Compound & Symmetry & Case & Functional & Relative change in the (001) interplanar spacing [%] \\
\hline
chalcopyrite CuBS2 & - & +1.2% biaxial strain in the (001) plane & GGA-PBEsol & -1.313 \\
LuOI & P4/nmm & +2% biaxial strain in the (001) plane & PBE+D3(BJ) & -1.501 \\
intermetallic ReMn5Pt2 & P4/mmm & +1.5% biaxial strain in the (001) plane & GGA-PBE & -0.908 \\
HfGeO4 & P-421m & +1.2% biaxial strain in the (001) plane & GGA-PBEsol & -0.753 \\
NbAs & I41md & +2% biaxial strain in the (001) plane & GGA-PBEsol & -2.056 \\
BaMnSb2 (barium manganese antimonide) & I4/mmm & -1% biaxial strain in the (001) plane & GGA-PBE & 0.843 \\
CdMg4O5 & I-4m2 & -0.8% biaxial strain in the (001) plane & r²SCAN & 1.180 \\
tetragonal CsO2 & - & -1.2% biaxial strain in the (001) plane & GGA-PBEsol & 0.216 \\